We ran r2SCAN on BaSrCaLaTe4 (space group P2/m) and found that its average distance d_avg from Ba to the 6 nearest atoms is 3.442 angstrom and its average distance d_avg from Sr to the 6 nearest atoms is 3.356 angstrom. When Ba2SrCaS4 (space group Cmmm) is calculated with HSE06, the average distance d_avg from Ba to the 6 nearest atoms is 3.087 angstrom. We ran HSE06 on LiBa2Sr2B3N6 (space group Fmmm) and found that its average distance d_avg from Ba to the 6 nearest atoms is 2.840 angstrom. We ran PBEsol on BaSrNH (space group Cm) and found that its average distance d_avg from Ba to the 6 nearest atoms is 2.794 angstrom and its average distance d_avg from Sr to the 6 nearest atoms is 2.690 angstrom. When BaSr3Hf2Se8 (space group Pm) is calculated with HSE06, the average distance d_avg from Ba to the 6 nearest atoms is 3.300 angstrom and the average distance d_avg from Sr to the 6 nearest atoms is 3.232 angstrom.